Simulation summary

cubic KTl2ScCl6 (Fm-3m) by r²SCAN → mean electron effective mass 1.24 electron masses